Computed values

PBEsol on r2SCAN geometries run on H-passivated Si(111) (one H per top Si) after 5.2 per nm² of H-to-F exchange, one impact of a neutral 50 eV Ar atom, incidence normal to the surface, impact site 0.1 Å from the uppermost Si atom, passing 0.10 Å from H sitting 1.5 Å above the top and 0.10 Å from Si sitting at the top, target at 0 K, taken at the strongest force on the projectile (remark: not checked against measurements; one trajectory, not a mean) finished: relative potential energy (reference: substrate at rest, projectile far from the surface) = 11.81 eV
DFT (r2SCAN) run on clean TiN(100) surface, one impact of a neutral 25 eV Xe atom, normal incidence, impact line 1.08 Å from a top N atom and 1.12 Å from a Ti atom 0.2 Å below the top, slab at 0 K, at peak force on the projectile (remark: not checked against measurements; one trajectory, not a mean) finished: relative potential energy (reference: substrate at rest, projectile far from the surface) = 11.05 eV
r2SCAN+rVV10 on r2SCAN geometries run on bare W(110), one impact of a neutral 50 eV Ar atom, incident at 30° from the normal, on a line that passes 1.73 Å from W at the top and 0.96 Å from W at the top, slab at 0 K, at the moment of the greatest force on the projectile (remark: not checked against measurements; one trajectory, not a mean) finished: relative potential energy (reference: substrate at rest, projectile far from the surface) = 33.08 eV
DFT (r2SCAN) run on α-cristobalite SiO2(101) with 4.9 Cl per nm², one impact of a neutral 25 eV Ar atom, incident along the normal, on a line that passes 1.52 Å from Cl 1.5 Å above the top and 1.48 Å from Si 0.5 Å below the top, slab at 0 K, at the moment of the greatest force on the projectile (remark: not checked against measurements; one trajectory, not a mean) finished: relative potential energy (reference: substrate at rest, projectile far from the surface) = 7.01 eV
PBEsol on r2SCAN geometries run on free-standing single-layer graphene, one impact of a neutral 5 eV Cl atom, incident along the normal, aimed at a point 0.1 Å from the highest C atom, on a line that passes 0.10 Å from C at the top and 1.36 Å from C at the top, slab at 0 K, at the moment of the greatest force on the projectile (remark: not checked against measurements; one trajectory, not a mean) finished: relative potential energy (reference: substrate at rest, projectile far from the surface) = 2.34 eV
RPBE on r2SCAN geometries run on bare Ge(100)-p(2×2) surface with asymmetric dimers, one impact of a neutral 25 eV Ar atom, polar angle 0°, aim offset 0.1 Å from the middle of the largest open gap between the top atoms, incoming line 1.88 Å from Ge (1.6 Å below top) and 0.26 Å from Ge (3.0 Å below top), 0 K substrate, at the moment the projectile feels the largest force (remark: not checked against measurements; one trajectory, not a mean) finished: relative potential energy (reference: substrate at rest, projectile far from the surface) = 17.68 eV
PBEsol on r2SCAN geometries run on GaN(0001), with three Cl for every four top Ga atoms, one impact of a neutral 25 eV Ar atom, incident along the normal, aimed at a point 0.1 Å from the middle of the widest gap between the top atoms, on a line that passes 0.89 Å from Ga 0.1 Å below the top and 0.96 Å from N 0.7 Å below the top, slab at 0 K, at the moment of the greatest force on the projectile (remark: not checked against measurements; one trajectory, not a mean) finished: relative potential energy (reference: substrate at rest, projectile far from the surface) = 11.69 eV
r2SCAN+rVV10 on r2SCAN geometries run on clean monoclinic HfO2(-111) surface, one impact of a neutral 50 eV Ar atom, incident 30° off normal, on a line 1.97 Å from O 1.0 Å below the top and 0.48 Å from Hf 1.5 Å below the top, slab at 0 K, at peak force on the projectile (remark: not checked against measurements; one trajectory, not a mean) finished: relative potential energy (reference: substrate at rest, projectile far from the surface) = 34.91 eV